{"formula": "Ba4Sn3O10", "sg": "I4/mmm", "xc": "r2SCAN", "remark": "without LO-TO splitting", "top zone-centre optical mode [cm⁻¹]": 686}
{"formula": "Nb₄NiP", "sg": "P4/mcc", "xc": "r2SCAN", "remark": "without LO-TO splitting", "top zone-centre optical mode [cm⁻¹]": 377}
{"formula": "Ba₂YScO₅", "sg": "Cmc2₁", "xc": "r2SCAN", "remark": "without LO-TO splitting", "top zone-centre optical mode [cm⁻¹]": 636}
{"formula": "YOS", "sg": "Cmce", "xc": "r2SCAN", "remark": "without LO-TO splitting", "top zone-centre optical mode [cm⁻¹]": 572}